{"compound": "C49 hafnium disilicide", "space_group": "Cmcm, No. 63", "system": "r2SCAN structure, axes c < a < b", "method": "hybrid DFT (HSE06)", "(ρ₀λ)_a, constant mean free path [×10⁻¹⁶ Ω m²]": 20.0, "product of bulk resistivity and electron mean free path for current along b, with constant mean free path [×10⁻¹⁶ Ω m²]": 41.5, "(ρ₀λ)_c, constant mean free path [×10⁻¹⁶ Ω m²]": 16.5, "ρλ (constant λ, from direction-averaged σ) [×10⁻¹⁶ Ω m²]": 22.3}
{"compound": "Y11Ni4In9", "space_group": "Cmmm, No. 65", "system": "r2SCAN structure, axes c < a < b", "method": "DFT (r2SCAN)", "(ρ₀λ)_a, constant mean free path [×10⁻¹⁶ Ω m²]": 44.4, "product of bulk resistivity and electron mean free path for current along b, with constant mean free path [×10⁻¹⁶ Ω m²]": 61.0, "(ρ₀λ)_c, constant mean free path [×10⁻¹⁶ Ω m²]": 14.6, "ρλ (constant λ, from direction-averaged σ) [×10⁻¹⁶ Ω m²]": 28.0}
{"compound": "Y2Rh3Ge", "space_group": "R-3m, No. 166", "method": "r2SCAN with spin–orbit coupling", "remark": "not checked against measurements", "(ρ₀λ)_a, constant mean free path [×10⁻¹⁶ Ω m²]": 20.3, "(ρ₀λ)_c, constant mean free path [×10⁻¹⁶ Ω m²]": 8.19, "product of bulk resistivity and electron mean free path, averaged over current directions, with constant mean free path [×10⁻¹⁶ Ω m²]": 13.6}
{"compound": "Ti2Sn3", "space_group": "Cmce", "system": "r2SCAN structure, axes a < c < b", "method": "hybrid DFT (HSE06)", "(ρ₀λ)_a, constant mean free path [×10⁻¹⁶ Ω m²]": 36.9, "product of bulk resistivity and electron mean free path for current along b, with constant mean free path [×10⁻¹⁶ Ω m²]": 59.5, "(ρ₀λ)_c, constant mean free path [×10⁻¹⁶ Ω m²]": 25.3, "ρλ (constant λ, from direction-averaged σ) [×10⁻¹⁶ Ω m²]": 36.0}
{"compound": "osmium disilicide (OsSi2)", "space_group": "C2/m, No. 12", "system": "r2SCAN structure, axes b < c < a", "method": "r2SCAN with spin–orbit coupling", "remark": "it has a gap, or nearly one, in some functional, so may be no metal", "ρλ (constant λ, from direction-averaged σ) [×10⁻¹⁶ Ω m²]": 148}
{"compound": "HgPt2Se3", "space_group": "P-3m1, No. 164", "system": "r2SCAN structure", "method": "LAK", "(ρ₀λ)_a, constant mean free path [×10⁻¹⁶ Ω m²]": 85.1, "(ρ₀λ)_c, constant mean free path [×10⁻¹⁶ Ω m²]": 124, "ρλ (constant λ, from direction-averaged σ) [×10⁻¹⁶ Ω m²]": 95.1}
{"compound": "LaGaBi2", "space_group": "P6/mmm", "system": "r2SCAN structure", "method": "hybrid DFT (HSE06)", "remark": "without dispersion, so weakly bound layers or chains may lie too far apart", "(ρ₀λ)_a, constant mean free path [×10⁻¹⁶ Ω m²]": 50.3, "(ρ₀λ)_c, constant mean free path [×10⁻¹⁶ Ω m²]": 19.5, "ρλ (constant λ, from direction-averaged σ) [×10⁻¹⁶ Ω m²]": 32.9}
{"compound": "CaRh2Si2", "space_group": "I4/mmm, No. 139", "system": "r2SCAN structure", "method": "DFT (r2SCAN)", "(ρ₀λ)_a, constant mean free path [×10⁻¹⁶ Ω m²]": 18.9, "(ρ₀λ)_c, constant mean free path [×10⁻¹⁶ Ω m²]": 13.2, "ρλ (constant λ, from direction-averaged σ) [×10⁻¹⁶ Ω m²]": 16.5}
{"compound": "Ca5Cu2Cd", "space_group": "I4/mcm, No. 140", "system": "r2SCAN structure", "method": "DFT (PBEsol)", "(ρ₀λ)_a, constant mean free path [×10⁻¹⁶ Ω m²]": 19.8, "(ρ₀λ)_c, constant mean free path [×10⁻¹⁶ Ω m²]": 28.2, "ρλ (constant λ, from direction-averaged σ) [×10⁻¹⁶ Ω m²]": 22.0}
{"compound": "Ta2V3Si", "space_group": "P63/mmc", "system": "r2SCAN structure", "method": "hybrid DFT (HSE06)", "(ρ₀λ)_a, constant mean free path [×10⁻¹⁶ Ω m²]": 17.8, "(ρ₀λ)_c, constant mean free path [×10⁻¹⁶ Ω m²]": 9.69, "ρλ (constant λ, from direction-averaged σ) [×10⁻¹⁶ Ω m²]": 13.9}
{"compound": "half-Heusler MgNiBi", "space_group": "F-43m, No. 216", "method": "RPBE", "remark": "not checked against measurements", "resistivity–mean free path product, constant-λ approximation [×10⁻¹⁶ Ω m²]": 12.5}
{"compound": "CaRh6As4", "space_group": "P-6m2, No. 187", "system": "r2SCAN structure", "method": "DFT (PBEsol)", "(ρ₀λ)_a, constant mean free path [×10⁻¹⁶ Ω m²]": 18.9, "(ρ₀λ)_c, constant mean free path [×10⁻¹⁶ Ω m²]": 19.1, "ρλ (constant λ, from direction-averaged σ) [×10⁻¹⁶ Ω m²]": 19.0}
{"compound": "BaAu2In2", "space_group": "Pnma, No. 62", "system": "r2SCAN structure, axes b < a < c", "method": "LAK", "(ρ₀λ)_a, constant mean free path [×10⁻¹⁶ Ω m²]": 24.2, "product of bulk resistivity and electron mean free path for current along b, with constant mean free path [×10⁻¹⁶ Ω m²]": 13.6, "(ρ₀λ)_c, constant mean free path [×10⁻¹⁶ Ω m²]": 29.2, "ρλ (constant λ, from direction-averaged σ) [×10⁻¹⁶ Ω m²]": 20.2}
{"compound": "β-LiSn", "space_group": "I41/amd, No. 141", "system": "r2SCAN structure", "method": "r2SCAN with spin–orbit coupling", "(ρ₀λ)_a, constant mean free path [×10⁻¹⁶ Ω m²]": 20.3, "(ρ₀λ)_c, constant mean free path [×10⁻¹⁶ Ω m²]": 21.2, "ρλ (constant λ, from direction-averaged σ) [×10⁻¹⁶ Ω m²]": 20.6}
{"compound": "HfCo2Si2", "space_group": "I4/mmm", "system": "r2SCAN structure", "method": "LAK", "(ρ₀λ)_a, constant mean free path [×10⁻¹⁶ Ω m²]": 17.5, "(ρ₀λ)_c, constant mean free path [×10⁻¹⁶ Ω m²]": 8.98, "ρλ (constant λ, from direction-averaged σ) [×10⁻¹⁶ Ω m²]": 13.3}
{"compound": "Zr5GeSb3", "space_group": "P63/mcm, No. 193", "system": "r2SCAN structure", "method": "hybrid DFT (HSE06)", "(ρ₀λ)_a, constant mean free path [×10⁻¹⁶ Ω m²]": 32.4, "(ρ₀λ)_c, constant mean free path [×10⁻¹⁶ Ω m²]": 17.6, "ρλ (constant λ, from direction-averaged σ) [×10⁻¹⁶ Ω m²]": 25.3}
{"compound": "Pd2Al", "space_group": "Pnma, No. 62", "system": "r2SCAN structure, axes b < a < c", "method": "LAK", "(ρ₀λ)_a, constant mean free path [×10⁻¹⁶ Ω m²]": 18.7, "product of bulk resistivity and electron mean free path for current along b, with constant mean free path [×10⁻¹⁶ Ω m²]": 10.9, "(ρ₀λ)_c, constant mean free path [×10⁻¹⁶ Ω m²]": 10.7, "ρλ (constant λ, from direction-averaged σ) [×10⁻¹⁶ Ω m²]": 12.6}
{"compound": "scandium monogermanide (ScGe)", "space_group": "Cmcm, No. 63", "system": "r2SCAN structure, axes c < a < b", "method": "hybrid DFT (HSE06)", "(ρ₀λ)_a, constant mean free path [×10⁻¹⁶ Ω m²]": 52.8, "product of bulk resistivity and electron mean free path for current along b, with constant mean free path [×10⁻¹⁶ Ω m²]": 29.4, "(ρ₀λ)_c, constant mean free path [×10⁻¹⁶ Ω m²]": 7.38, "ρλ (constant λ, from direction-averaged σ) [×10⁻¹⁶ Ω m²]": 15.9}
{"compound": "LaPt2Ge2", "space_group": "P4/nmm, No. 129", "system": "r2SCAN structure", "method": "r2SCAN with spin–orbit coupling", "(ρ₀λ)_a, constant mean free path [×10⁻¹⁶ Ω m²]": 10.8, "(ρ₀λ)_c, constant mean free path [×10⁻¹⁶ Ω m²]": 63.9, "ρλ (constant λ, from direction-averaged σ) [×10⁻¹⁶ Ω m²]": 14.9}
{"compound": "Ag2BiO3", "space_group": "Pnna", "system": "r2SCAN structure, axes a < b < c", "method": "LAK", "remark": "its Fermi surface is small, so slight doping could change this greatly", "(ρ₀λ)_a, constant mean free path [×10⁻¹⁶ Ω m²]": 348, "product of bulk resistivity and electron mean free path for current along b, with constant mean free path [×10⁻¹⁶ Ω m²]": 100, "(ρ₀λ)_c, constant mean free path [×10⁻¹⁶ Ω m²]": 383, "ρλ (constant λ, from direction-averaged σ) [×10⁻¹⁶ Ω m²]": 194}
{"compound": "Mg3Co2Ga7", "space_group": "C2/c, No. 15", "system": "r2SCAN structure, axes a < c < b", "method": "LAK", "ρλ (constant λ, from direction-averaged σ) [×10⁻¹⁶ Ω m²]": 21.3}
{"compound": "Nb5Pd4P4", "space_group": "I4/m, No. 87", "system": "r2SCAN structure", "method": "r2SCAN with spin–orbit coupling", "(ρ₀λ)_a, constant mean free path [×10⁻¹⁶ Ω m²]": 24.4, "(ρ₀λ)_c, constant mean free path [×10⁻¹⁶ Ω m²]": 22.7, "ρλ (constant λ, from direction-averaged σ) [×10⁻¹⁶ Ω m²]": 23.8}
{"compound": "TaMoN", "space_group": "P4/nmm, No. 129", "system": "r2SCAN structure", "method": "LAK", "remark": "the lattice has imaginary phonons at 295 K in one or more functionals", "(ρ₀λ)_a, constant mean free path [×10⁻¹⁶ Ω m²]": 9.43, "(ρ₀λ)_c, constant mean free path [×10⁻¹⁶ Ω m²]": 88.7, "ρλ (constant λ, from direction-averaged σ) [×10⁻¹⁶ Ω m²]": 13.4}
{"compound": "β-MgPd3", "space_group": "Pm-3m, No. 221", "system": "r2SCAN structure", "method": "DFT (r2SCAN)", "resistivity–mean free path product, constant-λ approximation [×10⁻¹⁶ Ω m²]": 8.24}